We ran r2SCAN ΔSCF on r2SCAN+rVV10 geometries on a C atom (in C12H33N4Ti; bonded to 3 H and C; one of 4 alike) of reacted Ti(NEtMe)4 (turned into C12H33N4Ti (with H from the slab, on O)) on α-cristobalite SiO₂(101) surface with 4.9 single silanol groups per nm² (coverage = 0.61/nm2) (remark: not checked against measurements; other products may be lower) and found that its core-level C 1s binding-energy shift (relative to C bonded to 3 H and C in gaseous Ti(NEtMe)4) is 0.14 eV.
When an interstitial H atom neighboring vanadium replacing Si in 4H-SiC (4H polytype, charge +2, on the Si site with 4 C at 1.88 to 1.89 Å, atom: C with 1 H at 1.09 Å and 3 Si at 1.87 Å, 1.1 Å from the defect) is calculated with HSE06 ΔSCF on r2SCAN geometries (remark: such values missed their lab check; it made C-H's shift too negative), the carbon 1s core-electron binding energy minus its value at the same site in the defect-free lattice is 0.98 eV and the ΔEB(C 1s) relative to the perfect-crystal C site average is 1.00 eV.